Simulation summary

amorphous In2O3, O atom (neighbours In at 2.08 Å (which has 5 O), In at 2.09 Å (6 O), In at 2.21 Å (5 O); 3.61 Å from the defect) at an O vacancy (charge 0; the missing O was bonded to 3 In; nearest metals In at 1.9 Å, In at 2.4 Å, In at 3.1 Å, In at 3.7 Å and In at 3.8 Å); r²SCAN with half a core hole (remark: such values missed their lab check; a learned potential made the glass; the structure isn't a minimum in HSE06; it may ionize in a larger cell; includes a lasting rearrangement of the glass); O K-edge XANES onset shift (same atom, with defect minus without): 0.14 eV; ΔE_centroid (O K-edge XAS, relative to the same atom without the defect): 0.16 eV